formula	space group	system	method	result
Hf2N4TiZr	Pmmm	-	r²SCAN+rVV10	density of electronic states g(E) within roughly 0.2 eV on either side of the Fermi level 0.358 states/eV per atom
Ta2ZnC	R-3m	-	TM	density of electronic states g(E) within roughly 0.2 eV on either side of the Fermi level 0.293 states/eV per atom; average Fermi velocity 3.680 10⁵ m/s
Ti2V3Cu	R-3m	-	GGA-PBEsol	density of electronic states g(E) within roughly 0.2 eV on either side of the Fermi level 1.126 states/eV per atom; Hill-averaged shear modulus G_H 74.33 GPa; polycrystalline Young's modulus (Hill) 193.9 GPa; second-order elastic constant C11 251.9 GPa; second-order elastic constant C12 127.5 GPa; second-order elastic constant C13 104.4 GPa
As2PbSn	R3m	[11-20], [1-100] shear strain component = +1.2%	HSE12	density of electronic states g(E) within roughly 0.2 eV on either side of the Fermi level 0.355 states/eV per atom; average Fermi velocity 8.719 10⁵ m/s
Bi2O6PtSn	R3	-	MGGAC	density of electronic states g(E) within roughly 0.2 eV on either side of the Fermi level 0.485 states/eV per atom
CrNiW	Imma	-	r²SCAN	density of electronic states g(E) within roughly 0.2 eV on either side of the Fermi level 1.095 states/eV per atom
LuZrInAl	P4mm	-	HSE	density of electronic states g(E) within roughly 0.2 eV on either side of the Fermi level 0.640 states/eV per atom; average Fermi velocity 4.067 10⁵ m/s
HfNbPtS6	P3m1	-4.5% isotropic strain within the (0001) plane	HSE12s	density of electronic states g(E) within roughly 0.2 eV on either side of the Fermi level 0.186 states/eV per atom